Calculated properties

Formula, Symmetry, Case, Functional, Remark, Result
the gas-phase ion-pair formation e⁻ + PO2F → PO2⁺ + F⁻ + e⁻, -, -, r²SCAN-D4//ωB97X-D3(BJ), not checked against measurements, thermodynamic energy threshold E_thr at 0 K 12.62 eV
"TiN(111) capped by 1 ML O in the next-layer N positions, with one in three O bearing H", -, "reaction O-H* + HfCp(OMe)3 → O-Hf(C5H5)(OMe)2* + MeOH (with further changes of bonds; HfCp(OMe)3 = (cyclopentadienyl)trimethoxohafnium), 10 Pa gas pressure, 0.93 nm² cell", transition-state theory on rev-vdW-DF2//r²SCAN+rVV10, this method missed its lab check on sticking probabilities; an upper limit; crowded by its periodic images; no saddle was found; other bonds change too, "common logarithm of the net per-site reaction rate in s⁻¹ at 150 °C, competition from other reactions ignored 4.1; common logarithm of the net per-site reaction rate in s⁻¹ at 250 °C, competition from other reactions ignored 4.1; common logarithm of the net per-site reaction rate in s⁻¹ at 350 °C, competition from other reactions ignored 4.1; common logarithm of the net per-site reaction rate in s⁻¹ at 450 °C, competition from other reactions ignored 3.9"
gas-phase reaction InH2(OH) → InH(OH) + H, -, -, a collision-limit estimate on r²SCAN-D4//PBE0-D3(BJ), not checked against measurements, upper bound on log10(k∞/s⁻¹) at 200 °C -14.0; upper bound on log10(k∞/s⁻¹) at 300 °C -8.7; upper bound on log10(k∞/s⁻¹) at 400 °C -4.9
bare Pt(111) surface, -, "reaction MoCl5 → MoCl4* + Cl*, 10 Pa gas pressure, 1.07 nm² cell", transition-state theory on rev-vdW-DF2//r²SCAN+rVV10, this method missed its lab check on sticking probabilities; includes a change of the surface's moments; its electronic state is in doubt, "Arrhenius activation energy of the surface reaction starting from the adsorbed state at 250 °C 0.17 eV; log10 of the rate constant from the adsorbed state in s⁻¹ at 250 °C 11.3; lg(r_f / s⁻¹) per site, reverse reaction excluded, T = 250 °C 4.1"
low-density non-crystalline InGaZnO₄ (mass density 4.75 g/cm³), -, "O atom (bonded to 3 In at 2.07 to 2.16 Å), defect-free quenched configuration #8", DFT (r2SCAN), such values missed their lab check; a learned potential made the glass, C_Q(¹⁷O) 3.97 MHz; asymmetry parameter η of the electric field gradient tensor 0.42
disilicon dinitride oxide, Cmc2₁, "titanium-on-silicon substitution, charge -2, spin 1, about C1 symmetry, nucleus: Ti with 1 O at 1.91 Å and 3 N at 2.05 to 2.08 Å, part of the defect and with the most spin", DD-PBE0 on HSE06 geometries, "transition-metal guests' couplings missed their lab check; this charge is never the stable one; the ground state is unsure; much of the isotropic part may be the PAW potential's error; the orbital term is left out, and may be large", isotropic hyperfine parameter a for ⁴⁷Ti 34.1 MHz
the reaction Ta(N(CH3)2)5* → Ta(CH3NCH2)(N(CH3)2)4* + H* on Si-terminated TaSi2(10-12), -, -, RPBE//rev-vdW-DF2, "the barrier may be too low, as DFT didn't follow the whole path; the reactant is unbound in this method, so this means little; the top lies below the separated reactants or products", "forward barrier E_a,fwd, referenced to the adsorbed reactant 0.02 eV"
amorphous In-Ga-Zn-O (In:Ga:Zn = 4:2:3), -, "O atom (bonded to 1 In, 2 Ga and 1 Zn at 1.85 to 2.32 Å), defect-free quenched configuration #1", LAK on r²SCAN geometries, such values missed their lab check; a learned potential made the glass, C_Q(¹⁷O) 3.63 MHz
zinc blende AlN with La on 16.7% of the cation sites, -, "stress-free, one quasi-random Al40La8N48 cell", r²SCAN+rVV10, not checked against measurements, total energy difference with respect to the wurtzite phase -53.9 meV per formula unit
amorphous indium zinc oxide with an atomic In:Zn ratio of 1:2, -, "O atom (bonded to 4 Zn; 2.91 Å from the defect) at interstitial H (charge +1; as a hydroxyl; nearest metals Zn at 2.5 Å, Zn at 2.6 Å, In at 2.6 Å, In at 2.6 Å and Zn at 2.8 Å)", DFT (r2SCAN), such values missed their lab check; a learned potential made the glass, C_Q(¹⁷O) -1.04 MHz; asymmetry parameter η of the electric field gradient tensor 0.67
amorphous Si₃N₄ with 4.3×10¹⁴ cm⁻² NH₂ and 4.3×10¹⁴ cm⁻² NH, -, "reaction N-H* + Ru(PhEt)(Et-chd) → N-Ru(Et-chd)(PhEt·H)* (Ru(PhEt)(Et-chd) = (1-ethyl-1,4-cyclohexadiene)(ethylbenzene)ruthenium), surface cell area 1.16 nm²", optB88-vdW//r²SCAN+rVV10, r2SCAN+rVV10 missed its lab check on barriers; a lower path may exist; crowded by its periodic images; its edge-sharing tetrahedra may be unusually reactive; one patch of a glass that a learned potential made; the adsorbed and transition states count from slightly different forms of the surface; the reference surface relaxed to a lower form; the slab has a lower form, activation barrier relative to the adsorbed state 1.89 eV
amorphous In-Ga-Zn-O (In:Ga:Zn = 10:1:1), -, "O atom (bonded to 4 In at 2.08 to 2.29 Å), defect-free quenched configuration #4", r²SCAN with semicore states, such values missed their lab check; a learned potential made the glass, C_Q(¹⁷O) 2.81 MHz
hydroxyl-covered hexagonal La₂O₃(0001) bearing 10.0 OH groups per square nanometer, -, "surface O atom (bonded to 3 La, and to Mo of the adsorbate; 0.7 Å below the adsorbate-free surface's top heavy atom) beside the adsorbed product of the step O-H* + MoO2Cl2 → O-MoO2Cl* + HCl, adsorbed at a surface density of 0.83 × 10¹⁴ per cm²", r²SCAN on r²SCAN+rVV10 geometries, "one of several forms of this termination; the surface is metastable, as it has a lower form; the product may have lower forms", O Bader charge (ground state) -1.11 e
"aqueous conversion of [CdF3(H2O)2]⁻ (distorted trigonal bipyramidal, singlet) to [CdF3(H2O)4]⁻ (pentagonal bipyramidal, singlet)", -, balanced with H2O(l), ωB97M-V/SMD//B3LYP-D4 with no outer waters, not checked against measurements, ΔG° at 25 °C 13.5 kJ mol⁻¹
"substrate-free ZrO₂ film 5 cation layers thick, cut parallel to the (101) plane of the tetragonal P42/nmc crystal", -, "indices based on a 3.6 × 3.6 × 5.2 Å unit cell, F substituted for 1 O per 45 Å² on each face, 2 F per O removed", r²SCAN+rVV10, not checked against measurements, average bond length of 4-fold coordinated surface O 2.22 Å; average Bader charge of 4-fold coordinated surface O -1.34 e
Pd₅Al₃, Pbam, "r2SCAN-relaxed structure, c < a < b", DFT (r2SCAN), -, "ballistic-limit conductance per cross-sectional area, current crossing the (111) plane 0.439 ×10¹⁵ S/m²"